DFT results

formula  symmetry  method  remark  E_form [eV per atom]
RbLiCrO4  P63  TPSS  -  -1.99
HfNi4Hg  F-43m  TM  -  -0.36
CuRh₂Te₄  Fd3̄m, cubic  SCAN  doubtful: it includes the strain energy of another functional's geometry  -0.43
VSnS3Se  Ima2  DFT (PBEsol)  -  -0.57
Rb₂FeSe₂  Ibam, orthorhombic  PET-OMat-S (machine-learned potential)  -  -0.78
Ag₂TlInS₄  I4̄, tetragonal  LAK  doubtful: it includes the strain energy of another functional's geometry  -0.48
LaPtBiO  P4/nmm, tetragonal  MACE-MPA-0 (machine-learned potential)  doubtful: it relaxed to a cell whose proportions differ from the given one's by over 8%  -1.74
Ti₄AlN₃  P6₃/mmc, hexagonal  BLYP  doubtful: it includes the strain energy of another functional's geometry  -1.59
Pb4ZnS3Se2  I4mm  r2SCAN meta-GGA  -  -0.61
Ba2ScMoO6  Fm-3m  MS-PBEl  -  -2.80
Sc₆Ru₃Pd₂  Immm, orthorhombic  r2SCAN+SOC  -  -0.68
BaZrPb₂O₆  P4mm, tetragonal  AM05  doubtful: it includes the strain energy of another functional's geometry  -2.10
NaScTe2  P63/mmc  DFT-LDA  -  -1.22
Cu₂HgSiSe₄  I4̄2m, tetragonal  SCAN  doubtful: it includes the strain energy of another functional's geometry  -0.32
PbSiAs₂  P3m1, trigonal  DFT (PBEsol)  -  0.26
PbSn5Te6  C2/m  WC  -  -0.34
Ba₄Co₂AuZn  P6̄m2, hexagonal  SevenNet-0 (machine-learned potential)  -  -0.07
CAtN  R3m, rhombohedral  rVV10  -  0.40
FeMg₆Ge₂  P6̄2m, hexagonal  MACE-MPA-0 (machine-learned potential)  -  -0.01
Ga₄N₂AsSb  P3m1, trigonal  DFT-LDA  -  -0.20
Mo2IrCo2Pt3  Pmm2  HSE06 hybrid DFT  -  -0.33
VPd₅Te  P4/mmm, tetragonal  r2SCAN meta-GGA  -  -0.28
Sr₃Mg₂Ag₂Sb₄  P3̄m1, trigonal  BLYP  doubtful: it includes the strain energy of another functional's geometry  -0.84
Ga₄B₃As₇  R3m, rhombohedral  PET-OMAD-S (machine-learned potential)  -  0.01